Crystal, System, Functional, Remark, Result
N(CH3)2* → CH3NCH2* + H* on Hf/N-terminated HfN(100), -, r2SCAN+rVV10//rev-vdW-DF2, not checked against measurements; the program warned about an electronic state, energy of reaction with all species adsorbed separately -0.11 eV
reaction CpH* → (Cp)* + H* on Ni-terminated δ-Ni2Si(100) (axes b < a < c), -, optB88-vdW//rev-vdW-DF2, not checked against measurements, energy of reaction with all species adsorbed separately 0.43 eV
"hydrogenated silicon-rich silicon nitride (SRN, a-SiN:H, H atomic fraction 13%) represented by Si52N56H16", "reaction Si-N + NH3 → Si-NH2 + H-N of one molecule with one Si-N bond, at one 1.71 Å bond picked as typical, with the attacked Si bonded to 1 H and 3 N, and the leaving N to 3 Si at angles of 115° and 118° to the bond", PBE0-D3(BJ) on r2SCAN+rVV10 geometries, the same calculation in r2SCAN+rVV10 missed its lab check on reaction energies; the glass is a bond-switching model; other bonds change too; the attacked bond doesn't fully break; includes a lasting rearrangement of the glass, "net reaction energy E_rxn (reference: molecule in vacuum and empty glass matrix, negative values favorable) 1.29 eV"
bare (0001) face of cobalt, "reaction Ru(tmm)(CO)3 → C7H5O3Ru* + H* (by C-H scission; Ru(tmm)(CO)3 = tricarbonyl(trimethylenemethane)ruthenium), 0.84 nm² cell", optB88-vdW//r2SCAN+rVV10, not checked against measurements, reaction energy from the separated reactants to the adsorbed products -2.41 eV
surface reaction CHCHCHC(a) → CHCHC(a) + CH(a) on ZrSi2(021) terminated by Si (cell with c < a < b), -, RPBE//rev-vdW-DF2, not checked against measurements, energy of reaction with all species adsorbed separately -0.70 eV
phosphosilicate glass with one P to eight Si (modelled as Si32P4O74), "reaction Si-O + HBr → Si-Br + H-O of one molecule with one Si-O bond, at one 1.63 Å bond picked for a low product, with the attacked Si bonded to 4 O, and the leaving O to 2 Si at an angle of 137° to the bond", PBE0-D3(BJ) on r2SCAN+rVV10 geometries, the same calculation in r2SCAN+rVV10 missed its lab check on reaction energies; the glass is a bond-switching model, "net reaction energy E_rxn (reference: molecule in vacuum and empty glass matrix, negative values favorable) -0.22 eV"
reaction Mo((CH3)3CN)2(N(CH3)2)2* → Mo((CH3)3CN)(N(CH3)2)2* + (CH3)3CN* on Si-terminated hexagonal MoSi2(10-11), -, optB88-vdW//rev-vdW-DF2, this method puts whole depositions too far uphill, energy of reaction with all species adsorbed separately -1.40 eV
W(110) with a terrace Cl coverage of 5.3 nm⁻², "etch step *WCl3 + *Cl → WCl4(g) (the W is an adatom, and takes Cl from the terrace), 1.13 nm² cell", rev-vdW-DF2//r2SCAN+rVV10, not checked against measurements; the open-shell product is less sure, ΔE_rxn including desorption of the products 5.09 eV; E_des of the gaseous product 4.62 eV
reaction Ru(Me-amd)* + O* → Ru(CH3NC(CH3)NCH2)* + OH* on Ru(0001), "Me-amd: N,N'-dimethylacetamidinate", rev-vdW-DF2, this method puts whole depositions too far uphill, energy of reaction with all species adsorbed separately 0.31 eV
the reaction AlCl2I* → AlClI* + Cl* on Al/Rh-terminated RhAl(110), -, optB88-vdW//rev-vdW-DF2, this method puts whole depositions too far uphill; a pose with a barely broken bond is lower, energy of reaction with all species adsorbed separately 0.06 eV
amorphous HfO2 film surface with an areal OH density of 6.7/nm², "reaction [C4H4N]* + HfCl4 → Cl* + [C4H4N]HfCl3 at a full inhibitor layer of pyrrole (bound by pyrrole + OH* → C4H4N* + H2O; 3.3 per nm²), less one molecule per cell,, 1.19 nm² cell", HSE06-D3(BJ)//r2SCAN+rVV10, not checked against measurements; one patch of a glass that a learned potential made; the separated products may be too high, "overall reaction energy, separated reactants to separated products -0.15 eV"
amorphous SiOCN with 11% H (modelled as Si40O40N18C10H14), "reaction Si-N + HF → Si-F + H-N of one molecule with one Si-N bond, at one 1.72 Å bond picked as typical, with the attacked Si bonded to 2 O and 2 N, and the leaving N to 3 Si at angles of 118° and 118° to the bond", r2SCAN on r2SCAN+rVV10 geometries, the same calculation in r2SCAN+rVV10 missed its lab check on reaction energies; the glass is a bond-switching model; the attacked bond doesn't fully break, "net reaction energy E_rxn (reference: molecule in vacuum and empty glass matrix, negative values favorable) 0.89 eV"
Si(110):H with one H per top Si, "etch step (*Si)(*SiH)SiF2 + F(g) → (*SiH)SiF3 + *Si• (F• breaking the Si-Si back bond; once the site has reacted with 1 HF), 1.25 nm² cell", RPBE//r2SCAN+rVV10, not checked against measurements, energy of the product relative to the separated reactants -4.56 eV
CH3N(C)CH2CH2NCH(ads) → CH3N(C)CH2CH2N(ads) + CH(ads) on mixed-terminated (Al/Ni) NiAl(110), -, RPBE//rev-vdW-DF2, not checked against measurements, energy of reaction with all species adsorbed separately -0.26 eV
dissociation step *Mo(PF2)(PF3)2 → *Mo(PF2)(PF3) + *PF3 on the (110) facet of Mo, -, r2SCAN+rVV10//rev-vdW-DF2, this method puts whole depositions too far uphill, energy of reaction with all species adsorbed separately -0.88 eV
the reaction Si(CH3)3(OC(CF3)(CHC(CF3)(O)))* → Si(CH3)2(OC(CF3)(CHC(CF3)(O)))* + CH3* on Ir(111), -, RPBE//rev-vdW-DF2, not checked against measurements, energy of reaction with all species adsorbed separately -0.65 eV
reaction SiCH3* + H* → CH4* + Si* on Si-terminated NbSi2(10-12), -, optB88-vdW//rev-vdW-DF2, not checked against measurements, energy of reaction with all species adsorbed separately 0.49 eV
the reaction CH2C(N)CH2O* → CH2C(CH2)N* + O* on Cu(111), -, rev-vdW-DF2, not checked against measurements, energy of reaction with all species adsorbed separately 0.50 eV
the reaction PH* → H* + P* on Si-terminated IrSi(011) (axes b < a < c), -, r2SCAN+rVV10//rev-vdW-DF2, not checked against measurements, energy of reaction with all species adsorbed separately -0.15 eV
CH3C(N)NH* → CH3C(N)N* + H* on Al/Co-terminated CoAl(110), -, optB88-vdW//rev-vdW-DF2, not checked against measurements, energy of reaction with all species adsorbed separately -0.27 eV
CH3C* → CH3* + C* on the Si-terminated (011) surface of MnP-type RhSi (b < a < c), -, optB88-vdW//rev-vdW-DF2, not checked against measurements, energy of reaction with all species adsorbed separately 0.13 eV
Au(111) with 3.4 Br per nm² on its terrace, "etch step *AuBr + *Br → AuBr2(g) (the Au is an adatom, and takes Br from the terrace), 1.16 nm² cell", RPBE//r2SCAN+rVV10, not checked against measurements; the open-shell product is less sure, ΔE_rxn including desorption of the products 0.40 eV; E_des of the gaseous product 1.03 eV
the reaction AlBr3* → AlBr2* + Br* on Al-terminated Al3Ta(110), -, optB88-vdW//rev-vdW-DF2, this method puts whole depositions too far uphill, energy of reaction with all species adsorbed separately 0.33 eV
RuH(PF3)* → Ru(PF3)* + H* step on ruthenium/silicon-terminated CsCl-type RuSi(110), -, optB88-vdW//rev-vdW-DF2, this method puts whole depositions too far uphill, energy of reaction with all species adsorbed separately 0.49 eV
amorphous SnO2, "reaction Sn-O + HF → Sn-F + H-O of one molecule with one Sn-O bond, at one 1.97 Å bond picked for a low product, with the attacked Sn bonded to 5 O, and the leaving O to 2 Sn at an angle of 142° to the bond", r2SCAN+rVV10, this method missed its lab check on reaction energies; a learned potential made the glass; other bonds change too; the search is unsure in glasses with a metal; the molecule splits at another bond first; the attacked bond doesn't fully break, "net reaction energy E_rxn (reference: molecule in vacuum and empty glass matrix, negative values favorable) -1.84 eV"
pristine amorphous Al2O3, "reaction O-[C4H12NSi]* + MoO2Cl2 → O-MoOCl2(O[C4H12NSi])* at a full inhibitor layer of (dimethylamino)trimethylsilane (bound by SiMe3(NMe2) → SiC4H12N* + CH3*; 0.9 per nm²), 1.11 nm² cell", r2SCAN+rVV10, not checked against measurements; one patch of a glass that a learned potential made, reaction energy from the separated reactants to the adsorbed products -0.89 eV
surface reaction CH3NC(CH3)NCH* + O* ⟶ CH3NC(CH3)NC* + OH* on the Rh(111) slab, -, RPBE//rev-vdW-DF2, not checked against measurements, energy of reaction with all species adsorbed separately -0.08 eV
"cleavage of nitrogen from surface-bound CCN, with C2 and N both staying adsorbed, on CoSi2(111) terminated by silicon", -, r2SCAN+rVV10//rev-vdW-DF2, not checked against measurements; the surface itself rearranges, energy of reaction with all species adsorbed separately 0.62 eV
"Cu2O(100) model of the Cu native oxide, with 5.6 bridging OH sites per nm²", "reaction O-H* + MoO2Br2 → O-MoOBr2(OH)*, 1.43 nm² cell", optB88-vdW//r2SCAN+rVV10, not checked against measurements, "reaction energy before product desorption, relative to the separated reactants, with the surface annealed -1.38 eV"
C2* decomposition to 2 C* over TiN(100) with mixed N–Ti termination, -, rev-vdW-DF2, not checked against measurements, energy of reaction with all species adsorbed separately 1.00 eV
reaction cyclo[CH(SiH)CHCHCHCH]* → cyclo[CH(Si)CHCHCHCH]* + H* on Ni/Si-terminated NiSi(010) (axes b < a < c), -, r2SCAN+rVV10//rev-vdW-DF2, not checked against measurements, energy of reaction with all species adsorbed separately 0.43 eV
amorphous SiO2 with 4.1 OH per nm², "reaction [C4H9O3P]H* + MoO2Cl2 → [C4H9O3P]MoO2Cl* + HCl at a full inhibitor layer of butylphosphonic acid (bound by BuPO3H2 + OH* → PC4H10O3* + H2O; 3.4 per nm²), less one molecule per cell,, 1.45 nm² cell", ωB97M-V//r2SCAN+rVV10, not checked against measurements; a chelated product may be lower; one patch of a glass that a learned potential made; the slab has a lower form, "reaction energy from the separated reactants to the adsorbed products -0.74 eV; overall reaction energy, separated reactants to separated products -0.29 eV"